Within PBEsol on HSE06 geometries, interstitial H (charge +1; 1.4 Å into the amorphous SiO2 from the interface; nearest its centre are H at 0.0 Å, O at 1.0 Å and O at 2.1 Å) in a stack of interface model of orthorhombic Hf0.5Zr0.5O2(100) on a-SiO2 (remark: atoms' shifts narrowly missed their lab check; one small model of the interface; the alloy is an ordered stand-in) is found to have a defect-induced initial-state O 1s CLS of a single atom at 1.0 Å from the centre of the defect of 2.36 eV, a defect-induced initial-state O 1s CLS of a single atom at 2.1 Å from the centre of the defect of 0.74 eV, a defect-induced initial-state Si 2p CLS of a single atom at 2.3 Å from the centre of the defect of 1.05 eV, a defect-induced initial-state O 1s CLS of a single atom at 2.6 Å from the centre of the defect of 0.46 eV, a defect-induced initial-state O 1s CLS of a single atom at 2.7 Å from the centre of the defect of 0.37 eV and a defect-induced initial-state O 1s CLS of a single atom at 2.9 Å from the centre of the defect of 0.26 eV.
An O vacancy with added F (charge +1; 1.3 Å into the amorphous InGaZnO4 from the interface; nearest its centre are F at 0.0 Å, Ga at 1.9 Å and In at 2.2 Å) in a stack of amorphous SiO2 film on amorphous InGaZnO4 was studied in PBEsol on HSE06 geometries (remark: atoms' shifts narrowly missed their lab check; one small model of the interface; includes a wider rearrangement of the stack), where its defect-induced initial-state O 1s CLS of a single atom at 3.4 Å from the centre of the defect equals 0.24 eV, its defect-induced initial-state Si 2p CLS of a single atom at 3.4 Å from the centre of the defect equals 0.26 eV and its defect-induced initial-state Zn 2p CLS of a single atom at 3.4 Å from the centre of the defect equals 0.32 eV.
An O dangling bond (backed by one Si) (charge 0; spin moment 1 μB; 3.3 Å into the amorphous SiO2 from the interface at the Si face (0001) of 4H-SiC; nearest its centre are O at 0.0 Å, Si at 1.7 Å and O at 2.6 Å) in a stack of 4H-SiC slab with SiO2-covered polar surfaces was studied in PBEsol on HSE06 geometries (remark: atoms' shifts narrowly missed their lab check; one small model of the interface), where its defect-induced initial-state O 1s CLS of a single atom at 0.0 Å from the centre of the defect equals 0.09 eV, its defect-induced initial-state Si 2p CLS of a single atom at 1.7 Å from the centre of the defect equals -0.27 eV, its defect-induced initial-state O 1s CLS of a single atom at 2.6 Å from the centre of the defect equals 0.10 eV, its defect-induced O 1s core-level binding energy shift (initial-state approximation, mean of 2 atoms at 2.7 Å from the defect centre) equals -0.07 eV, its defect-induced initial-state O 1s CLS of a single atom at 2.8 Å from the centre of the defect equals -0.48 eV and its defect-induced initial-state O 1s CLS of a single atom at 2.9 Å from the centre of the defect equals -0.31 eV.
An O vacancy (charge +2; 4.4 Å into the amorphous HfO2 from the interface; nearest its centre are O at 0.3 Å, Hf at 2.1 Å and Hf at 2.2 Å) in a stack of amorphous HfO2 film on amorphous In3GaZn2O8 was studied in PBEsol on HSE06 geometries (remark: atoms' shifts narrowly missed their lab check; one small model of the interface; includes a wider rearrangement of the stack; atoms move off their sites; the defect has rebonded away from its first site), where its defect-induced O 1s XPS binding energy shift in the initial-state approximation for an atom located 3.5 Å from the center of the defect, ranked 3rd of the 3 types there in descending order of value equals 0.04 eV, its change in O 1s binding energy on introducing the defect (initial-state model, single-atom value, 2nd highest among 3 kinds of site 3.5 Å from the defect centre) equals 0.17 eV, its defect-induced O 1s XPS binding energy shift in the initial-state approximation for the one atom of the highest-valued of 3 types located 3.5 Å from the center of the defect equals 1.11 eV, its defect-induced initial-state O 1s CLS of a single atom at 3.6 Å from the centre of the defect equals 0.11 eV and its defect-induced initial-state Hf 4f CLS of a single atom at 3.7 Å from the centre of the defect equals 0.33 eV.
Within PBEsol on HSE06 geometries, an O vacancy (charge +2; 4.8 Å into the amorphous Al2O3 from the interface at the Ga face (0001) of GaN; nearest its centre are Al at 2.0 Å, O at 2.5 Å and O at 2.6 Å) in a stack of (0001) GaN capped with Al2O3 (remark: atoms' shifts narrowly missed their lab check; one small model of the interface; the glass has partly ordered; includes a wider rearrangement of the stack) is found to have a defect-induced O 1s XPS binding energy shift in the initial-state approximation for the one atom of the lower-valued of 2 types located 2.9 Å from the center of the defect of -0.57 eV, a defect-induced initial-state O 1s binding-energy shift for one atom 2.9 Å from the defect center (higher-valued of 2 site types at that distance) of 1.05 eV, a defect-induced initial-state O 1s CLS of a single atom at 3.0 Å from the centre of the defect of 0.60 eV, a defect-induced initial-state O 1s CLS of a single atom at 3.1 Å from the centre of the defect of 0.44 eV, a defect-induced initial-state O 1s CLS of a single atom at 3.2 Å from the centre of the defect of 0.26 eV and a defect-induced Al 2p XPS binding energy shift in the initial-state approximation for the one atom of the lower-valued of 2 types located 3.4 Å from the center of the defect of 0.29 eV.
An O vacancy (charge 0; 6.4 Å into the amorphous InGaZnO4 from the interface; nearest its centre are In at 1.8 Å, Zn at 1.9 Å and In at 2.0 Å) in a stack of amorphous Al2O3 film on amorphous InGaZnO4 was studied in PBEsol on HSE06 geometries (remark: atoms' shifts narrowly missed their lab check; one small model of the interface), where its defect-induced O 1s core-level binding energy shift (initial-state approximation, mean of 2 atoms at 2.6 Å from the defect centre) equals 0.33 eV, its defect-induced initial-state O 1s CLS of a single atom at 2.9 Å from the centre of the defect equals 0.19 eV, its defect-induced initial-state O 1s CLS of a single atom at 3.2 Å from the centre of the defect equals 0.15 eV, its defect-induced initial-state O 1s CLS of a single atom at 3.5 Å from the centre of the defect equals 0.28 eV, its defect-induced initial-state Ga 2p CLS of a single atom at 3.5 Å from the centre of the defect equals 0.22 eV and its defect-induced initial-state Ga 2p CLS of a single atom at 3.6 Å from the centre of the defect equals 0.12 eV.
Within PBEsol on HSE06 geometries, interstitial H (charge -1; 5.3 Å into the amorphous SiO2 from the interface; nearest its centre are H at 0.0 Å, Si at 1.5 Å and O at 2.2 Å) in a stack of SiO2 on Si(001) under 1.5% biaxial tension (remark: atoms' shifts narrowly missed their lab check; one small model of the interface) is found to have a defect-induced initial-state O 1s CLS of a single atom at 4.0 Å from the centre of the defect of -0.82 eV and a defect-induced initial-state Si 2p CLS of a single atom at 4.0 Å from the centre of the defect of -1.02 eV.
Within PBEsol on HSE06 geometries, a Si dangling bond (backed by two Si and one O) (charge +1; 1.0 Å into the Si from the Si/SiO2 interface at the channel's upper face; nearest its centre are Si at 0.0 Å, O at 1.6 Å and Si at 2.3 Å) in a stack of Hf0.5Zr0.5O2/SiO2/Si(001) (remark: atoms' shifts narrowly missed their lab check; one small model of the interface) is found to have a defect-induced initial-state O 1s CLS of a single atom at 3.3 Å from the centre of the defect of 0.27 eV, a defect-induced initial-state Si 2p CLS of a single atom at 3.3 Å from the centre of the defect of 0.50 eV, a defect-induced initial-state O 1s CLS of a single atom at 3.6 Å from the centre of the defect of 0.20 eV, a defect-induced Si 2p core-level binding energy shift (initial-state approximation, mean of 3 atoms at 3.8 Å from the defect centre) of 0.33 eV, a defect-induced Si 2p XPS binding energy shift in the initial-state approximation for an atom located 3.9 Å from the center of the defect, ranked 3rd of the 3 types there in descending order of value of 0.15 eV and an initial-state Si 2p binding-energy shift caused by the defect (mean over 2 atoms 3.9 Å from the defect's centre, the 2nd highest in value of 3 sorts there) of 0.30 eV.
A Si dangling bond (backed by three Si) (charge +1; 1.0 Å into the Si from the Si/SiO2 interface at the channel's upper face; nearest its centre are Si at 0.0 Å, Si at 2.3 Å and Si at 2.3 Å) in a stack of Al-incorporated HfO2/SiO2 on Si(001) was studied in PBEsol on HSE06 geometries (remark: atoms' shifts narrowly missed their lab check; one small model of the interface), where its defect-induced O 1s XPS binding energy shift in the initial-state approximation for the one atom of the lower-valued of 2 types located 4.1 Å from the center of the defect equals 0.09 eV, its defect-induced initial-state O 1s binding-energy shift for one atom 4.1 Å from the defect center (higher-valued of 2 site types at that distance) equals 0.32 eV and its defect-induced initial-state O 1s CLS of a single atom at 4.2 Å from the centre of the defect equals 0.30 eV.
Within PBEsol on HSE06 geometries, interstitial H (charge +1; 0.7 Å into the amorphous InGa3Zn2O8 from the interface; nearest its centre are H at 0.0 Å, O at 1.0 Å and O at 2.0 Å) in a stack of amorphous Al2O3 on amorphous InGa3Zn2O8 (remark: atoms' shifts narrowly missed their lab check; one small model of the interface; includes a wider rearrangement of the stack) is found to have a defect-induced initial-state O 1s CLS of a single atom at 1.0 Å from the centre of the defect of 0.62 eV, a defect-induced initial-state O 1s CLS of a single atom at 2.0 Å from the centre of the defect of 0.56 eV, a defect-induced initial-state Ga 2p CLS of a single atom at 2.4 Å from the centre of the defect of 0.46 eV, a defect-induced initial-state Ga 2p CLS of a single atom at 2.5 Å from the centre of the defect of 0.02 eV, a defect-induced initial-state O 1s CLS of a single atom at 2.7 Å from the centre of the defect of 0.06 eV and a defect-induced initial-state Al 2p CLS of a single atom at 2.8 Å from the centre of the defect of 0.26 eV.
Within PBEsol on HSE06 geometries, interstitial H (charge +1; 4.5 Å into the amorphous SiO2 from the interface; nearest its centre are H at 0.0 Å, O at 1.0 Å and Si at 2.3 Å) in a stack of SiO2/Si0.75Ge0.25(001) strained to Si (remark: atoms' shifts narrowly missed their lab check; one small model of the interface; the alloy is an ordered stand-in) is found to have a defect-induced initial-state O 1s CLS of a single atom at 3.4 Å from the centre of the defect of 0.57 eV and a defect-induced initial-state O 1s CLS of a single atom at 3.5 Å from the centre of the defect of 1.31 eV.
Within PBEsol on HSE06 geometries, C on O's site with added H (charge 0; spin moment 1 μB; 1.4 Å into the amorphous InGaZn4O7 from the interface; nearest its centre are C at 1.5 Å, H at 1.5 Å and O at 1.7 Å) in a stack of amorphous Al2O3 film on amorphous InGaZn4O7 (remark: atoms' shifts narrowly missed their lab check; one small model of the interface; includes a wider rearrangement of the stack; a lower structure may be missing) is found to have a defect-induced initial-state O 1s binding-energy shift for one atom 2.7 Å from the defect center (higher-valued of 2 site types at that distance) of 0.03 eV, a defect-induced initial-state O 1s CLS of a single atom at 3.0 Å from the centre of the defect of 0.44 eV, a defect-induced initial-state Ga 2p CLS of a single atom at 3.0 Å from the centre of the defect of 0.40 eV, a defect-induced Al 2p XPS binding energy shift in the initial-state approximation for the one atom of the lower-valued of 2 types located 3.2 Å from the center of the defect of -0.11 eV, a defect-induced initial-state Al 2p binding-energy shift for one atom 3.2 Å from the defect center (higher-valued of 2 site types at that distance) of 0.60 eV and a defect-induced initial-state Zn 2p CLS of a single atom at 3.3 Å from the centre of the defect of 0.68 eV.